{"formula": "triclinic Ca1 O8 V3", "sg": "P-1", "xc": "r2SCAN+U", "bulk modulus [GPa]": 79}
{"formula": "tetragonal Co4 Fe3 Ga1", "sg": "P-4m2", "xc": "r2SCAN", "bulk modulus [GPa]": 181}
{"formula": "orthorhombic Mn2 O8 V3", "sg": "Pca21", "xc": "r2SCAN+U", "bulk modulus [GPa]": 139}
{"formula": "Ba4Zr3O10", "sg": "I4/mmm", "xc": "r2SCAN+rVV10", "bulk modulus [GPa]": 143}
{"formula": "tetragonal Cu2 La2 Sn1", "sg": "P4/mbm", "xc": "r2SCAN", "bulk modulus [GPa]": 63}
{"formula": "Sm2CoMnO6", "sg": "P21/c", "xc": "r2SCAN+U", "bulk modulus [GPa]": 183}
{"formula": "rhombohedral Al6 Gd2 Rh1 Si4", "sg": "R-3m", "xc": "r2SCAN", "bulk modulus [GPa]": 90}
{"formula": "monoclinic Na2 O4 Pt1 Zn1", "sg": "P2/m", "xc": "r2SCAN", "bulk modulus [GPa]": 119}
{"formula": "rhombohedral O12 Ru1 Sm6", "sg": "R-3", "xc": "r2SCAN", "bulk modulus [GPa]": 146}
{"formula": "tetragonal C4 Mo1 Zr4", "sg": "I4/m", "xc": "r2SCAN", "bulk modulus [GPa]": 204}
{"formula": "rhombohedral N2 Na1 Ta1", "sg": "R-3m", "xc": "r2SCAN", "bulk modulus [GPa]": 148}
{"formula": "melilite-type Ba2CuGe2O7", "xc": "r2SCAN+U", "bulk modulus [GPa]": 83}
{"formula": "monoclinic Fe1 Si2 Y2", "sg": "C2/m", "xc": "r2SCAN", "bulk modulus [GPa]": 93}
{"formula": "Mo6Co7 mu phase", "xc": "r2SCAN", "bulk modulus [GPa]": 236}
{"formula": "Ni2AlGe3", "sg": "P-4m2", "xc": "r2SCAN", "bulk modulus [GPa]": 127}
{"formula": "orthorhombic Ge1 Ir1 Y2", "sg": "Amm2", "xc": "r2SCAN", "bulk modulus [GPa]": 101}